Calculated properties

* GeNi (space group P6₃/mmc, no. 194): r2SCAN theoretical band gap 0.00 eV
* Fe₈MnPt₃ (space group P2/m, no. 10): PET-OMat-S (machine-learned potential) (remark: not the ground state) shear modulus (Hill average) 51.25 GPa, Young's modulus (Hill average) 134.9 GPa, Poisson's ratio (Hill average) 0.316, longitudinal speed of sound in a polycrystal 4.064 km/s, transverse speed of sound in a polycrystal 2.108 km/s, elastic Debye temperature 298.4 K
* NiO₄Y₂ (space group I4/mmm, no. 139): GAM volume 12.4 Å³ per atom
* Cr₂Ta₅ (space group R-3m, no. 166): PET-OMAD-S (machine-learned potential) volume 15.8 Å³ per atom